Computed values

rhombohedral VCu₁₂As₃S₁₆ (space group R3c); an optimally tuned hybrid with spin-orbit coupling; calculated bandgap energy: 1.58 eV
monoclinic TaCeSr₂O₆ (space group C2/m); r2SCAN+rVV10; K_0: 141 GPa
tetragonal RuCaO₄ (space group I4₁/a); r2SCAN; V/N: 12.9 Å3/atom
monoclinic AlGa₃Zr₃(201̄) surface (space group C2/m); r2SCAN; vacuum work function: 3.37 eV
monoclinic GaInAu₂ (space group P2₁/m); r2SCAN; magnetic moment: 0.00 Bohr magnetons per atom
tetragonal WSi2 (space group I4/mmm), dilute Al solute; r2SCAN; solution enthalpy ΔH_sol of aluminum: -0.50 eV; dissolution energy of aluminum at saturation: -0.22 eV; relaxation volume of the Al solute: 2.0 Å3
tetragonal GaCdAgTe₃(103) surface (space group I4̄2d); r2SCAN+rVV10; surface energy γ: 0.42 J m-2
Ba3Sc2O5Se (space group P4/mmm); r2SCAN; shear modulus: 46 GPa; E: 117 GPa
D022 hafnium trialuminide; r2SCAN; magnetic moment: 0.00 Bohr magnetons per atom
orthorhombic Mg₃N₂ (trimagnesium dinitride) (space group Pmma); HSE06; calculated smallest direct band-gap energy E_g,dir: 2.42 eV [observed: Mg3N2 (anti-bixbyite, Ia-3): band gap = 2.8 eV]
orthorhombic Mg₂BaO₃ (space group Immm), Co interstitial defect (Coᵢ); r2SCAN, against HSE06's band edges; depth of the donor charge transition level from the CBM: 1.34 eV; acceptor ionisation energy (E_A − E_V): 4.40 eV; distance of the deepest charge transition level from the closer band edge: 1.42 eV
Ba4Sr2B36N (space group P4mm), no spin; r2SCAN; V/N: 11.0 Å3/atom